NaS7SiSm3 [No. 173] / HSE06 (remark: 4f moments left out) / net moment 0.00 μB per atom
As3Rb2 [No. 69] / r²SCAN+rVV10 / net moment 0.00 μB per atom
Be2S5Zn3 [No. 5] / HSE06 / net moment 0.00 μB per atom
MgO3Se [No. 62] / r²SCAN+rVV10 / net moment 0.00 μB per atom
B3NbTc [No. 63] / r²SCAN / net moment 0.00 μB per atom
Pt2HfS4 [I41/a] / r²SCAN+rVV10 / net moment 0.00 μB per atom
Cl6LiRb2Y [No. 225] / r²SCAN+rVV10 / net moment 0.00 μB per atom
As4CuGaSi2 [No. 121] / r²SCAN / net moment 0.00 μB per atom
CNScTa [No. 160] / r²SCAN / net moment 0.00 μB per atom
AlS3Si [No. 36] / HSE06+D3 / net moment 0.00 μB per atom
Ge2In4MgN8Zn [No. 1] / r²SCANh / net moment 0.00 μB per atom
MoS4Ti [No. 164] / rev-vdW-DF2 / net moment 0.00 μB per atom
AsBrCdHg [No. 26] / r²SCAN+rVV10 / net moment 0.00 μB per atom
Ba3Ge2La2S4 [No. 166] / r²SCAN+rVV10 / net moment 0.00 μB per atom
Al2Be13Co3 [No. 119] / r²SCAN / net moment 0.00 μB per atom
SrTe2 [Pa-3] / r²SCAN / net moment 0.00 μB per atom
As38B38BeTe [No. 143] / HSE06 / net moment 0.00 μB per atom
Ag8LaSn4 [No. 140] / r²SCAN / net moment 0.00 μB per atom
IrMgO6Sr3 [No. 167] / r²SCAN (remark: the magnetic order is undecided) / net moment 0.09 μB per atom
marcasite FeS2 / r²SCAN / net moment 0.00 μB per atom
AlCr2O12V3 [No. 12] / r²SCAN+U / net moment 0.00 μB per atom
ordered Rb0.5K0.5Au2 [No. 216] / r²SCAN / net moment 0.00 μB per atom
Co5Ge5Li3MgV4 [No. 44] / r²SCAN+rVV10 / net moment 0.00 μB per atom
AuGa4Pt [No. 123] / r²SCAN / net moment 0.00 μB per atom